Computed values

With r2SCAN, we obtain for the (001) surface of Ru2Al3 (space group I4/mmm) (21.4 Å film) a work function of 3.27 eV. With PBEsol, we obtain for a (001) film of HfC (about 12 Å thick, with W for the outermost Hf) a work function of 4.09 eV. Calculations on a (100)-oriented slab of SrSnP (ca. 9 Å thick, in the ordered crystal's own setting, outermost Sn sites occupied by Sb) with PBE+D3(BJ) yield a work function of 3.62 eV. Calculations on the (0001) D019 Ni3Sn surface (d_slab = 8.4 Å) with RPBE yield a work function of 4.57 eV. Calculations on the (0001) 4H-elemental silver surface (space group P63/mmc) (d_slab = 11.9 Å) with RPBE yield a work function of 4.29 eV. In experiments on Ag (Fm-3m), the work function is 4.52 eV. Calculations on the (11-20) Zr2IrAuSn2 surface (space group R3m) (d_slab = 11.3 Å) with LDA yield a work function of 4.49 eV. Calculations on the (110) MoCoSi surface (space group F-43m) (d_slab = 3.9 Å) with PBE yield a work function of 4.59 eV. Calculations on the (11-20) HfMoN2 surface (space group P-6m2) (d_slab = 3.6 Å) with PBEsol yield a work function of 3.24 eV.